First-principles data

r²SCAN gives HfNbCu2 [Pccm] a net magnetization of 0.00 Bohr magnetons per atom. DFT (r2SCAN) predicts that rock-salt NiO (start: r²SCAN) has a band gap of the r2SCAN starting point for G0W0 of 2.32 eV.